r²SCAN gives trigonal Ba₃MgTc₂O₉ [P3̄m1, no. 164] a nearest neighbours (Tc–O) of 1.92 Å, a nearest neighbours (Mg–O) of 2.11 Å and a nearest neighbours (Ba–O) of 2.84 Å.

r²SCAN+U predicts that rhombohedral HgIn₂NpBr₆ [R3, no. 146] has a nearest neighbours (Np–Br) of 2.77 Å, a nearest neighbours (In–Br) of 3.26 Å and a nearest neighbours (Hg–In) of 3.42 Å.

r²SCAN gives orthorhombic MgTaPt₂ [Pmm2, no. 25] a nearest neighbours (Mg–Pt) of 2.73 Å and a nearest neighbours (Ta–Pt) of 2.78 Å.

r²SCAN gives tetragonal Li₂BeTiO₄ [I4̄, no. 82] a nearest neighbours (Be–O) of 1.66 Å, a nearest neighbours (Ti–O) of 1.82 Å and a nearest neighbours (Li–O) of 1.96 Å.

r²SCAN gives cubic DyY₃N₄ [Pm3̄m, no. 221] a nearest neighbours (Dy–N) of 2.45 Å and a nearest neighbours (Y–N) of 2.45 Å.

r²SCAN gives tetragonal Ca₂MgCu₄ [I4/mcm, no. 140] a nearest neighbours (Cu–Cu) of 2.36 Å, a nearest neighbours (Mg–Cu) of 2.89 Å and a nearest neighbours (Ca–Cu) of 2.93 Å.

r²SCAN+rVV10 gives trigonal SnGeSe₃ [P3̄1m, no. 162] a nearest neighbours (Ge–Se) of 2.36 Å and a nearest neighbours (Sn–Se) of 2.89 Å.

r²SCAN predicts that rhombohedral Li₈IrO₆ [R3̄, no. 148] has a nearest neighbours (Li–O) of 1.87 Å and a nearest neighbours (Ir–O) of 2.06 Å.

r²SCAN predicts that tetragonal Ca₂Rh₄ZnSb₃ [P4̄m2, no. 115] has a nearest neighbours (Rh–Sb) of 2.54 Å, a nearest neighbours (Rh–Zn) of 2.57 Å and a nearest neighbours (Ca–Rh) of 3.29 Å.

r²SCAN gives NdCoGa [Pnma] a nearest neighbours (Co–Ga) of 2.49 Å and a nearest neighbours (Nd–Co) of 2.92 Å.

r²SCAN+rVV10 gives tetragonal SrSn₃Te₄ [P4/mmm, no. 123] a nearest neighbours (Sn–Te) of 3.14 Å and a nearest neighbours (Sr–Te) of 3.21 Å.

r²SCAN predicts that hexagonal Ti₆Ga₂Al [P6̄2m, no. 189] has a nearest neighbours (Ti–Al) of 2.63 Å and a nearest neighbours (Ti–Ga) of 2.65 Å.